Computed values

| formula | space group | system | method | calculated smallest direct gap [eV] |
|---|---|---|---|---|
| monoclinic AlPO4 | P21 | -1.2% biaxial strain in the (001) plane | DFT-r2SCAN | 6.317 |
| monoclinic Rb2CaThO4 | P2/m | +2.4% biaxial strain in the (010) plane | r2SCAN+D4+SOC | 3.625 |